Calculated properties

Pt2SnBi [#187], (11-20) facet, 4.2 Å thick | r2SCAN | computed bandgap energy 0.00 eV